First-principles data

[r2SCAN+SOC] intermetallic ZrAuCu(100) slab (space group I4mm), 5.1-Å-thick slab (remark: doubtful: it includes the strain energy of another functional's geometry): γ_surf = 1.9 J/m²
[BEEF-vdW] intermetallic TiPt2Zn2(001) slab (space group C2/m), 4.4-Å-thick slab (remark: doubtful: it includes the strain energy of another functional's geometry): γ_surf = 1.2 J/m²
[PET-OMAD-S (machine-learned potential)] intermetallic Nb8Ir(001) slab (space group Fmmm), 13.7-Å-thick slab: γ_surf = 2.4 J/m²
[SevenNet-0+D3(BJ) (machine-learned potential)] potassium gadolinium telluride (KGdTe2) (space group R-3m), (10-10) slab, 7.7-Å-thick slab: γ_surf = 0.8 J/m²